Calculated properties

With a collision-limit estimate on ωB97M(2)//PBE0-D3(BJ), we obtain for the gas-phase reaction BiMe2Br → BiMe2 + Br (remark: not checked against measurements) a log10 of an upper bound on the high-pressure rate constant in s⁻¹ (200 °C) of -14.6, a log10 of an upper bound on the high-pressure rate constant in s⁻¹ (300 °C) of -9.3 and a log10 of an upper bound on the high-pressure rate constant in s⁻¹ (400 °C) of -5.5.